According to r2SCAN+U, Ni4VO4(PO4)F2 (space group P21/c) has a cell volume per atom of 11.2 Å³ per atom.

At the r2SCAN, from the optical spectrum level, orthorhombic Li3Mg3Pd3Si2P (space group Imm2, orthorhombic) shows a plasma frequency of the Drude term of 4.56 eV.

At the HSE06 level, tetragonal K2CdSnTe4 (space group I-42m, tetragonal) shows a computed bandgap energy of 1.38 eV.

According to r2SCAN+rVV10, tetragonal Sr3MoO5 (space group P4/mmm, tetragonal) has a formation enthalpy of -2.83 eV/atom.